{"compound": "gaseous SbCl2(NMe2)⁻", "system": "doublet, anion of: dichloro(dimethylamido)antimony", "method": "ωB97X-D3(BJ)", "charge on the Sb atom from Hirshfeld population analysis (HPA) [e]": 0.22, "lowest net atomic charge on Cl from Hirshfeld population analysis [e]": -0.47, "most positive Cl net atomic charge by Hirshfeld partitioning [e]": -0.46, "NMe₂ fragment Hirshfeld charge [e]": -0.30, "Hirshfeld spin density on Sb": 0.79, "per-atom Cl Hirshfeld spin population": 0.05}
{"compound": "gaseous SbClBr", "system": "name: bromochloroantimony", "method": "ωB97X-D3(BJ)", "charge on the Sb atom from Hirshfeld population analysis (HPA) [e]": 0.33, "charge on the Cl atom from Hirshfeld population analysis (HPA) [e]": -0.18, "charge on the Br atom from Hirshfeld population analysis (HPA) [e]": -0.15, "Hirshfeld spin density on Sb": 0.83, "Hirshfeld spin density on Cl": 0.08, "Hirshfeld spin density on Br": 0.09}
{"compound": "gaseous SbH2(vinyl)⁻", "system": "doublet, anion of: dihydrido(vinyl)antimony", "method": "ωB97X-D3(BJ)", "remark": "the ion is at best metastable", "charge on the Sb atom from Hirshfeld population analysis (HPA) [e]": -0.28, "min. Hirshfeld charge, single terminal H on central Sb [e]": -0.18, "maximum partial charge (Hirshfeld) of any monatomic H ligand on the central Sb [e]": -0.16, "Hirshfeld partial charge on the CH=CH2 group [e]": -0.39, "Hirshfeld spin density on Sb": 0.58, "lowest net Hirshfeld spin on a single-atom hydrogen ligand of the antimony center": 0.14}